DFT results

1. 5-layer stack of WS2 in AbA BcB AbA BcB CaC stacking, stacking listed bottom to top, anions in uppercase: optB86b-vdW (remark: not checked against measurements) valence band maximum relative to the vacuum above -5.401 eV, conduction band minimum relative to the vacuum above -4.289 eV
2. P42/nmc-phase Hf0.5Zr0.5O2 whose cation sites are 6.25% Sc and whose O sites are 1.56% vacant, the vacancies compensating the dopant, in-plane cell vectors of the polar phase's (001) plane scaled by -3% biaxial strain, own orientation of lowest energy, one special quasi-random Hf15Zr15Sc2O63 cell: DFT-LDA (remark: the same calculation in r2SCAN+rVV10 missed its lab check) mean static permittivity (at fixed strain) 34.8, static permittivity normal to the film (at fixed strain, with its fourfold axis along the film's normal) 19.9, lowest principal static permittivity (at fixed strain) 19.9, middle principal static permittivity (at fixed strain) 38.6, highest principal static permittivity (at fixed strain) 45.9
3. CuAl2 in I4/mcm, isolated 2.9 nm thick (100) slab, 29 atomic planes, both surfaces truncated at the Al plane 1.09 Å above the next Al plane, current in the [010] direction at 300 K: RPBE on rescaled r2SCAN geometries (remark: not checked against measurements) ballistic conductance per width 28.0 G₀/nm, ballistic conductance per cross-sectional area 0.733 ×10¹⁵ S/m², ratio to the bulk's ballistic conductance per area 0.777, ratio to the bulk's conductivity (at the same constant relaxation time) 0.642
4. sinoite (Si2N2O), C_N–C_N, charge +1, spin 1/2, about C1 symmetry, nucleus: C with 3 Si at 1.84 to 1.86 Å, part of the defect, 2.68 Å from the atom with the most spin: PBEsol on HSE06 geometries (remark: this charge is never the stable one) isotropic ¹³C hyperfine coupling a 9.00 MHz, axial ¹³C hyperfine coupling b (A∥ = a + 2b) 11.0 MHz, net spin on the atom (in its Voronoi cell) 0.125 electrons
5. B–O bond cleavage in B(OH)F-OSi(OH)3 (a borosilicate glass cluster model) by H3PO4 in aqueous solution, with 3 extra explicit water molecules and 1 M etchant, via an associative route: ωB97M-V/SMD//B3LYP-D4 (remark: this method missed its lab check) Gibbs energy of the reactant complex relative to the separated reactants (25 °C) 25.1 kJ/mol, Gibbs energy of the first intermediate relative to the separated reactants (adduct, 25 °C) -4.3 kJ/mol, Gibbs energy of the second transition state relative to the separated reactants (2 H transfers, 25 °C) 34.7 kJ/mol, Gibbs energy of the second intermediate relative to the separated reactants (adduct, 25 °C) 33.9 kJ/mol, Gibbs energy of the third transition state relative to the separated reactants (B-O breaks, 25 °C) 42.4 kJ/mol, Gibbs energy of the product complex relative to the separated reactants (25 °C) 24.2 kJ/mol
6. non-crystalline In–Ga–Zn oxide with [In]:[Ga]:[Zn] = 1:4:1, O atom (bonded to 1 In and 2 Ga; 3.90 Å from the defect) at an O vacancy (charge 0; the missing O was bonded to 1 In and 2 Ga; nearest metals Ga at 1.6 Å, Ga at 1.7 Å, In at 2.0 Å, Ga at 3.0 Å and Ga at 3.3 Å): LAK on r2SCAN geometries (remark: such values missed their lab check; a learned potential made the glass; the sign means little, as η is near 1) quadrupole coupling C_Q of ¹⁷O -2.08 MHz
7. a-HfO2 slab with 6.7 surface OH per nm², reaction Mo(CO)6 → Mo(CO)5* + CO, in-plane cell area 1.19 nm²: r2SCAN+rVV10 (remark: one patch of a glass that a learned potential made) Bader charge of the reacting O atom at the transition state -1.28 e, Bader charge of the reacting Mo atom at the transition state 1.45 e, Bader charge of the reacting C atom at the transition state 1.05 e
8. α-quartz SiO2(0001) with 9.7 geminal silanols per nm², recoil ejection of OH from the surface, kick along the outward normal to the group OH as a whole, which has 1 O-Si bond to the surface and whose O lies 0.01 Å below the highest atom, 1.44 nm² cell at 0 K: HSE06 on r2SCAN geometries (remark: not checked against measurements) frozen-atom removal energy (to take neutral OH far away with every atom frozen) 6.30 eV
9. polar Pca2₁ phase of ZrO2 with 12.5 cat.% Y and 12.5 cat.% Ta, stress-free, one Zr24Y4Ta4O64 SQS, homogeneous ferroelectric reversal along the tetragonal-mediated path: GGA-PBEsol (remark: not checked against measurements) switching barrier 31.5 meV per formula unit, energy of the reversed state relative to the start, with the dopants left in place -1.4 meV per formula unit, spontaneous polarization (half the charge switched along c) 53.0 μC/cm²
10. gaseous Co(CO)2(PH3), name: dicarbonyl(phosphine)cobalt: ωB97M-V//ωB97X-D3(BJ) (remark: not checked against measurements) adiabatic ionization energy 6.16 eV
11. single Hf atom on freestanding 1T-PtS2 monolayer with one S vacancy in the top S layer: r2SCAN+rVV10 (remark: this method missed its lab check; a lower state that displaces an atom of the sheet isn't counted; a site away from the opening is lower) binding energy (at its deepest site, against the free atom, positive if bound) 8.28 eV, energy relative to bulk Hf (at its deepest site) -1.59 eV, energy relative to an adatom on the pristine sheet (at its deepest site) -2.45 eV
12. SiIOC(CH3)(CHC(CH3)(O)) on the Si-terminated IrSi(011) surface (b < a < c): rev-vdW-DF2 shortest bond from adsorbate O to surface Si 1.69 Å, shortest bond from adsorbate C to surface Si 1.97 Å, shortest bond from adsorbate Si to surface Ir 2.32 Å, shortest bond from adsorbate I to surface Si 2.97 Å, longest C-C bond length within the adsorbate 1.52 Å, longest C-O bond length within the adsorbate 1.46 Å
13. 6-atom Ti cluster on bare TiN(111), ending in Ti, adsorbed without reacting with the surface: RPBE (remark: the same calculation in r2SCAN+rVV10 missed its lab check; a larger cell may hold a lower, longer shape; the slab's magnetism may be an artefact) energy of the heaped or upright form less the flat-lying form 0.84 eV
14. clean RuAl(110), C atom (in C12H13Ru; bonded to 2 C and Ru, and to Ru of the surface) of reacted (benzene)(1,3-cyclohexadiene)ruthenium (split into C12H13Ru (on Al and Ru) and H (on Ru)), coverage 1.00 × 10¹⁴ cm⁻²: r2SCAN ΔSCF on r2SCAN+rVV10 geometries (remark: not checked against measurements; other products may be lower) core-level C 1s binding-energy shift (relative to C bonded to H, 2 C and Ru in gaseous Ru(C6H6)(chd), 1.42, 1.43 and 2.13 Å from its heavy neighbours, after adding the adsorbate-free surface's work function) -0.79 eV, initial-state part of the C 1s shift (relative to C bonded to H, 2 C and Ru in gaseous Ru(C6H6)(chd), 1.42, 1.43 and 2.13 Å from its heavy neighbours, after adding the adsorbate-free surface's work function) 1.89 eV, final-state (screening) part of the C 1s shift (relative to C bonded to H, 2 C and Ru in gaseous Ru(C6H6)(chd), 1.42, 1.43 and 2.13 Å from its heavy neighbours, after adding the adsorbate-free surface's work function) -2.68 eV
15. zinc-blende BN: GGA-PBEsol on-site force constant of B (in any direction) 33.0 eV/Å²
16. CuAu-I ordered InGaAs2, S_As, In and Ga in alternate (001) planes (the real alloy is mostly random), charge +1, atom: As with 2 Ga at 2.48 Å and 2 In at 2.61 to 2.64 Å, 4.1 Å from the defect: PBEsol ΔSCF on r2SCAN geometries (remark: such values missed their lab check; one k-point can split like atoms by about 0.3 eV) core-level As 3d binding-energy shift (relative to the perfect crystal) 0.26 eV